DFT results

| formula | space group | system | theory | result |
|---|---|---|---|---|
| orthorhombic ReIrAl3 | Cmcm | (001) facet | RPBE | ΔE_CO* (RPBE) -2.50 eV |
| rhombohedral Sc2GaAlO6 | R3m | - | HSE06+D3 | volume 10.5 Å³ per atom |